the gas-phase ligand exchange Rh(cod)Cp + Al(CH3)3 → Rh(CH3)(cod) + Al(CH3)2Cp, cod: 1,5-cyclooctadiene | r2SCAN-D4//ωB97X-D3(BJ) (remark: not checked against measurements) | enthalpy change at 298 K from the separated reactants to the singlet activated complex of step 1 of 2: 52.6 kJ/mol
the gas-phase ligand exchange HfCl4 + SiH2Cl2 → HfHCl3 + SiHCl3 | PW6B95-D3(BJ)//ωB97X-D3(BJ) (remark: not checked against measurements; a lower saddle may exist) | enthalpy change at 298 K from the separated reactants to the singlet activated complex of step 1 of 2: 86.3 kJ/mol
gas-phase ligand exchange Ru(C2H5)Cp(CO)2 + AlCl3 → Ru(C2H5)Cl(CO)2 + AlCpCl2 | r2SCAN-D4//ωB97X-D3(BJ) (remark: not checked against measurements) | enthalpy change at 298 K from the separated reactants to the singlet activated complex of step 1 of 2: 32.8 kJ/mol
gas-phase silylation Ir(C2H4)2Cp + SiH4 → Ir(C2H4)2(SiH3) + CpH | ωB97M-V//ωB97X-D3(BJ) (remark: not checked against measurements) | enthalpy change at 298 K from the separated reactants to the singlet activated complex of step 2 of 2: 123.8 kJ/mol
gas-phase silylation reaction RhCl3 + SiH4 → Rh(SiH3)Cl2 + HCl | CCSD(T)//ωB97X-D3(BJ) (remark: not checked against measurements; DFT didn't confirm the whole path; a ground state's spin is unsure; part of the path wasn't followed, so the barrier may be higher; its basis overbinds saddles with such heavy atoms, so the barrier is probably too low) | transition-state enthalpy at 298 K (relative to the separated reactants, triplet path): -50.3 kJ/mol
ligand redistribution WF6(g) + BH3(g) → WHF5(g) + BH2F(g) | ωB97M-V//ωB97X-D3(BJ) (remark: not checked against measurements) | enthalpy change at 298 K from the separated reactants to the singlet activated complex of step 1 of 2: 30.8 kJ/mol
gas-phase ligand exchange RuCp2 + AlCl3 → RuCpCl + AlCpCl2 | PBE0-D3(BJ)//ωB97X-D3(BJ) (remark: not checked against measurements) | enthalpy change at 298 K from the separated reactants to the singlet activated complex of step 1 of 2: 57.3 kJ/mol
O-atom transfer MoOF4(g) + CO(g) → MoF4(g) + CO2(g) | PW6B95-D3(BJ)//ωB97X-D3(BJ) (remark: the same calculation in ωB97M-V missed its lab check on activation energies; spin-contaminated; part of the path wasn't followed, so the barrier may be higher) | enthalpy of the singlet transition state relative to the separated reactants at 298 K: 177.2 kJ/mol
the gas-phase ligand exchange RhCl(CO)2 + Si2H6 → RhH(CO)2 + SiH3SiH2Cl | CCSD(T)//ωB97X-D3(BJ) (remark: not checked against measurements; one step's saddle wasn't found in DFT; its basis overbinds saddles with such heavy atoms, so the barrier is probably too low) | enthalpy change at 298 K from the separated reactants to the singlet activated complex of step 2 of 2: -56.4 kJ/mol
gas-phase reaction HfCl4 + SiH3OSiOSiH3 → Hf(SiCl(OSiH3)2)Cl3, second reactant: a molecular model of a twofold Si, which is a silylene; surface modeled: silica | PW6B95-D3(BJ)//ωB97X-D3(BJ) (remark: not checked against measurements) | enthalpy change at 298 K from the separated reactants to the singlet activated complex of step 1 of 2: -50.5 kJ/mol
gas-phase ligand exchange Pt(MeCp)(CH3)3 + Al(CH3)3 → Pt(CH3)4 + Al(MeCp)(CH3)2 | PW6B95-D3(BJ)//ωB97X-D3(BJ) (remark: not checked against measurements; DFT didn't confirm the whole path) | enthalpy change at 298 K from the separated reactants to the singlet activated complex of step 1 of 2: 40.8 kJ/mol
ligand redistribution Ti(CH3)Cl3(g) + AlH3(g) → TiHCl3(g) + AlH2(CH3)(g) | r2SCAN-D4//ωB97X-D3(BJ) (remark: not checked against measurements; a lower saddle may exist) | enthalpy change at 298 K from the separated reactants to the singlet activated complex of step 1 of 2: -2.4 kJ/mol
homogeneous gas reaction MoO2Br2 + NH3 → Mo(NH2O)(OH)Br2 (addition route) | PBE0-D3(BJ)//ωB97X-D3(BJ) (remark: not checked against measurements; part of the path wasn't followed, so the barrier may be higher) | enthalpy change from the isolated reactants to the transition state of step 1 of 2 on the S = 1 surface at 298 K: 263.3 kJ/mol
gas-phase silylation Rh(acac)(cod) + SiH4 → Rh(SiH3)(cod) + Hacac, Hacac: acetylacetone (enol), acac: acetylacetonate, cod: 1,5-cyclooctadiene | ωB97M-V//ωB97X-D3(BJ) (remark: not checked against measurements) | enthalpy change at 298 K from the separated reactants to the singlet activated complex of step 1 of 2: 28.3 kJ/mol
gas-phase ligand exchange MoH2Cp2 + AlCl3 → MoH2CpCl + AlCpCl2 | PBE0-D3(BJ)//ωB97X-D3(BJ) (remark: not checked against measurements) | enthalpy change at 298 K from the separated reactants to the singlet activated complex of step 1 of 2: 33.7 kJ/mol
gas-phase silylation reaction PtCl2(CO)2 + Si2H6 → Pt(SiH3)Cl(CO)2 + SiH3Cl | CCSD(T)//ωB97X-D3(BJ) (remark: not checked against measurements; a far lower saddle may exist; its basis overbinds saddles with such heavy atoms, so the barrier is probably too low) | enthalpy change at 298 K from the separated reactants to the singlet activated complex of step 2 of 2: 19.6 kJ/mol
exchange reaction Ir(acac)(CO)2 (g) + SiH2I2 (g) → IrI(CO)2 (g) + SiH2IOC(CH3)(CHC(CH3)(O)) (g), acac: acetylacetonate | PBE0-D3(BJ)//ωB97X-D3(BJ) (remark: not checked against measurements) | enthalpy change at 298 K from the separated reactants to the singlet activated complex of step 1 of 2: 67.0 kJ/mol
gas-phase ligand exchange WH2Cp2 + Zn(C2H5)2 → WH(C2H5)Cp2 + ZnH(C2H5) | PBE0-D3(BJ)//ωB97X-D3(BJ) (remark: not checked against measurements; part of the path wasn't followed, so the barrier may be higher) | enthalpy of the singlet transition state relative to the separated reactants at 298 K: 118.7 kJ/mol
gas-phase ligand exchange WH2Cp2 + AlCl3 → WH2CpCl + AlCpCl2 | PBE0-D3(BJ)//ωB97X-D3(BJ) (remark: not checked against measurements; DFT didn't confirm the whole path) | enthalpy change at 298 K from the separated reactants to the singlet activated complex of step 1 of 2: 35.0 kJ/mol
ligand redistribution WO2Cl2(g) + AlH3(g) → WH(O)2Cl(g) + AlH2Cl(g) | PBE0-D3(BJ)//ωB97X-D3(BJ) (remark: not checked against measurements) | enthalpy change at 298 K from the separated reactants to the singlet activated complex of step 2 of 2: -86.5 kJ/mol
gas-phase reaction HN(CH3)2 + Si(OH)(OSiH3)3 → H2O + Si(OSiH3)3(N(CH3)2), second reactant: a molecular model of a lone silanol; surface modeled: silica | ωB97M-V//ωB97X-D3(BJ) (remark: not checked against measurements) | enthalpy change at 298 K from the separated reactants to the singlet activated complex of step 1 of 2: 85.1 kJ/mol
homogeneous gas reaction MoOF4 + BH3 → MoH(BH2O)F4 (addition route) | PW6B95-D3(BJ)//ωB97X-D3(BJ) (remark: not checked against measurements) | enthalpy change at 298 K from the separated reactants to the singlet activated complex of step 2 of 2: 20.5 kJ/mol
exchange reaction Ir(acac)(CO)2 (g) + BCl3 (g) → IrCl(CO)2 (g) + BCl2OC(CH3)(CHC(CH3)(O)) (g), acac: acetylacetonate | ωB97M-V//ωB97X-D3(BJ) (remark: not checked against measurements) | enthalpy change at 298 K from the separated reactants to the singlet activated complex of step 2 of 2: -21.7 kJ/mol
gas-phase silylation Pt(CH3)2(cod) + SiH4 → Pt(SiH3)(CH3)(cod) + CH4, cod: 1,5-cyclooctadiene | PBE0-D3(BJ)//ωB97X-D3(BJ) (remark: not checked against measurements) | enthalpy change at 298 K from the separated reactants to the singlet activated complex of step 2 of 2: 62.1 kJ/mol